Computed values

With HSE06 on r²SCAN geometries, we obtain for a Ga atom (neighbours O at 1.83, 1.87, 1.88 and 1.91 Å; nearest metal Zn at 2.98 Å; 4.57 Å from the defect) at an O vacancy (charge +1; the missing O was bonded to 2 Ga and 2 Zn; nearest metals Ga at 1.8 Å, Zn at 2.0 Å, Zn at 2.3 Å, Ga at 2.4 Å and Ga at 3.6 Å) in a-InGaZnO4 (cooling rate 3 K/ps) (remark: a learned potential made the glass; this form is never the stable one in HSE06) a s-like net spin within the atom's PAW radius of 0.003 electrons, a p-electron spin moment of the atom within its PAW sphere of 0.003 electrons and a d-projected spin population within the atomic PAW sphere of 0.001 electrons.

Calculations on a Zn atom (neighbours O at 1.93, 1.96, 2.16 and 2.18 Å; H at 1.64 Å; nearest metal Zn at 2.83 Å; 1.64 Å from the defect) at interstitial H (charge 0; as H on metal; nearest metals Zn at 1.6 Å, Zn at 1.8 Å, In at 2.7 Å, Zn at 2.9 Å and Zn at 2.9 Å) in amorphous In-Zn oxide (In:Zn = 1:5) with r²SCAN (remark: a learned potential made the glass; the structure isn't a minimum in HSE06; this form is never the stable one in HSE06) yield a s-like net spin within the atom's PAW radius of -0.001 electrons, a p-electron spin moment of the atom within its PAW sphere of 0.003 electrons and a d-projected spin population within the atomic PAW sphere of 0.068 electrons.